DFT results

Task: estimate the rev-vdW-DF2 result for the dissociation of Ta((CH$_{3}$)$_{3}$CNH)(NH$_{2}$)* into Ta(NH$_{2}$)* and (CH$_{3}$)$_{3}$CNH* on N-terminated ε-TaN(10$\bar{1}$1) (remark: this method missed its lab check).
Answer: activation energy from the adsorbed reactant 0.75 eV

Task: estimate the rev-vdW-DF2//r2SCAN+rVV10 result for H$_{2}$O adsorbate on a bare α-Al$_{2}$O$_{3}$(0001) slab (not dissociated, surface concentration 0.73E14 cm-2).
Answer: ΔE$_{ads}$ (negative means binding) -1.27 eV

Q: What does r²SCAN give for Al on Hf's site next to a vacancy of O in monoclinic HfO2 in P21/c (in its lowest form at each charge) (remark: the supercell may bias an open shell's anisotropy; not checked against measurements)?
A: The biaxial strain coefficient of the formation energy, (001) plane, tensile strain positive, charge state q = 0 is 111 meV/% and the strain coefficient of the formation energy for uniaxial stress along [100], tension positive, charge state q = 0 is 7 meV/%.

Task: estimate the GGA-PBEsol result for the Σ31 (651)[-111] symmetric tilt grain boundary in fcc Ir (remark: the same calculation in r2SCAN missed its lab check).
Answer: specific grain boundary energy 1.925 J/m²